Computed values

ordered Zr0.75Ti0.25O2(11-1) surface in P1, No. 1 by r2SCAN → surface energy γ 1.3 J/m2
Bi2GaRh3(20-21) surface in P-62m, No. 189 by r2SCAN → surface energy γ 0.8 J/m2
Ru3CoSb9Te3(3-1-24) surface in R-3, No. 148, spin-unpolarized by r2SCAN → surface energy γ 0.9 J/m2
Cd2YCsTe4(001) surface in C2/m, No. 12 by r2SCAN+rVV10 (remark: may be polar) → surface energy γ 0.4 J/m2
SnPdMg(0001) surface in R-3m, No. 166 by r2SCAN → surface energy γ 0.9 J/m2
Ca5Sb2Te2(110) surface in Cmce, No. 64 by r2SCAN+rVV10 (remark: perhaps lowered by a distortion) → surface energy γ 0.7 J/m2
Au2Cu6BaTe3(001) surface in P4mm, No. 99 by r2SCAN → surface energy γ 0.5 J/m2
barium antimonate (BaSb2O6) in P-31m, No. 162, (0001)-oriented surface by r2SCAN → surface energy γ 0.8 J/m2
Co4Cu3CaO12(310) surface in Im-3, No. 204 by r2SCAN → surface energy γ 1.4 J/m2
HgGe4Te5 in P3m1, (01-11) surface by r2SCAN+rVV10 → surface energy γ 0.4 J/m2
Cu3LaSr2O7(101) surface in Pmmm, No. 47 by r2SCAN → surface energy γ 0.9 J/m2
TaLaCa2O6(100) surface in P21, No. 4 by r2SCAN → surface energy γ 1.2 J/m2
Ga3Co2Mn5V2(010) surface in Immm, No. 71 by r2SCAN → surface energy γ 1.9 J/m2
Au4WO5 in I-4, (332) surface by r2SCAN+U → surface energy γ 0.4 J/m2
Hf2As3(001) surface in P4/nmm, No. 129 by r2SCAN+rVV10 → surface energy γ 0.9 J/m2
Mo3S3Br(01-12) surface in R-3, No. 148 by r2SCAN+rVV10 → surface energy γ 0.7 J/m2
Ba2MgF6 in P-3m1, (0001) surface by r2SCAN → surface energy γ 0.5 J/m2
(BF3)(CF4)2(ClO2F) in P1, (1-11) surface by r2SCAN+rVV10 → surface energy γ 0.1 J/m2
nitrogen(III) fluoride (NF3) in P-3, No. 147, (20-21)-oriented surface by r2SCAN+rVV10 (remark: perhaps lowered by a distortion) → surface energy γ 0.1 J/m2
Nb2CH in R-3m, (0001) surface by r2SCAN → surface energy γ 1.8 J/m2
MgSc3N(210) surface in Pm-3m, No. 221 by r2SCAN → surface energy γ 1.6 J/m2
CaSO4 in I41/amd, (110) surface by r2SCAN → surface energy γ 0.6 J/m2
CuNbSi(101) surface in Pnma, No. 62 by r2SCAN → surface energy γ 2.3 J/m2
IrRhNdLaO6(011) surface in P21, No. 4 by r2SCAN (remark: may be polar) → surface energy γ 1.7 J/m2